First-principles data

| Formula | Symmetry | System | expt. | Method | Result |
|---|---|---|---|---|---|
| HfWS5 | I4mm | under an applied pressure of 3 GPa | - | WC | average DOS within approximately ±0.2 eV of the Fermi level 0.452 states/eV per atom |
| bcc Fe | Im-3m | - | ordered moment = 2.18 μB (for Fe, net of 3d and 4s parts, neutron diffraction) | DFT (PBE) | average DOS within approximately ±0.2 eV of the Fermi level 0.969 states/eV per atom; ⟨v_F⟩ 3.976 10⁵ m/s; degree of spin polarisation around E_F 46.42 %; largest atomic spin magnetic moment 2.166 μB |
| IrNi3Ge2Si2 | Pm | (001) plane strained biaxially by +3% | - | DFT (PBE) | average DOS within approximately ±0.2 eV of the Fermi level 0.336 states/eV per atom; elastic strain energy 17.60 meV per atom; mean biaxial stress (tension positive) 6.356 GPa |
| Cr4GaInC2 | P-6m2 | - | - | DFT-LDA | average DOS within approximately ±0.2 eV of the Fermi level 0.904 states/eV per atom |
| rutile VO2 | P42/mnm | - | - | WC | average DOS within approximately ±0.2 eV of the Fermi level 0.516 states/eV per atom; degree of spin polarisation around E_F 93.17 %; largest atomic spin magnetic moment 0.826 μB |
| InSb | Pmmn | biaxially strained by +1% in the (100) plane, cell otherwise fixed | - | revPBE+D3(BJ) | average DOS within approximately ±0.2 eV of the Fermi level 0.591 states/eV per atom; ⟨v_F⟩ 8.163 10⁵ m/s; elastic strain energy 2.135 meV per atom; mean biaxial stress (tension positive) 0.968 GPa |
| PdPtCo2O4 | C2/m | - | - | DFT (PBEsol) | average DOS within approximately ±0.2 eV of the Fermi level 0.192 states/eV per atom |
| BiTe | R-3m | +0.75% biaxial strain in the (0001) plane | - | DFT (PBEsol) | average DOS within approximately ±0.2 eV of the Fermi level 0.622 states/eV per atom; mean biaxial stress (tension positive) 0.407 GPa |
| Sn2NbTiO6 | I4mm | +3% biaxial strain in the (001) plane, other dimensions held | - | DFT (PBEsol) | average DOS within approximately ±0.2 eV of the Fermi level 0.253 states/eV per atom; elastic strain energy 20.19 meV per atom; mean biaxial stress (tension positive) 8.216 GPa |
| TaTiIr4 | F-43m | - | - | revPBE | average DOS within approximately ±0.2 eV of the Fermi level 1.296 states/eV per atom |
| AgInCuSn | Pm | -3% uniaxial strain along [001], other dimensions held | - | DFT (PBEsol) | average DOS within approximately ±0.2 eV of the Fermi level 0.337 states/eV per atom; elastic strain energy 5.667 meV per atom; uniaxial normal stress (compression negative) -2.931 GPa |
| HfZrMo2N4 | Pmm2 | - | - | PW91 | average DOS within approximately ±0.2 eV of the Fermi level 0.589 states/eV per atom |
| rutile-type RuO2 | - | (001) plane strained biaxially by -1% | - | DFT (PBE) | average DOS within approximately ±0.2 eV of the Fermi level 0.549 states/eV per atom |
| Cr3Fe3Bi2 | P-6m2 | - | - | DFT (PBE) | average DOS within approximately ±0.2 eV of the Fermi level 0.942 states/eV per atom; degree of spin polarisation around E_F -15.50 %; largest atomic spin magnetic moment 2.396 μB |
| Fe2Co2N | P4/mmm | - | - | LAK | average DOS within approximately ±0.2 eV of the Fermi level 0.493 states/eV per atom; degree of spin polarisation around E_F -79.89 %; largest atomic spin magnetic moment 2.903 μB |
| TaOTe | Pmn21 | lattice parameters set to TaOSe values | - | r2SCAN meta-GGA | average DOS within approximately ±0.2 eV of the Fermi level 0.539 states/eV per atom |